Simulation summary

crystal	symmetry	case	observed	method	remark	ΔEf [eV atom⁻¹]
SnMn3	P63/mmc, #194	FM spin arrangement	-	PW91	doubtful: it includes the strain energy of another functional's geometry	0.13
cubic InN	-	-	InN (P63mc): formation enthalpy = -4.8 kcal/mol, or -0.104 eV/atom (298 K)	MACE-MPA-0 (machine-learned potential)	-	0.05